Calculated properties

Q: What does HSE06 give for V_C near the SiO2/4H-SiC(11-20) interface (site coordinated to 4 Si in the 4H-SiC layer, at a distance of 6.9 Å from interface 1) (remark: one site in one model)?
A: The net spin magnetic moment in charge state -2 is 0.00 μ_B and the nearest Si–Si spacing across the vacancy for q = -2 is 2.45 Å.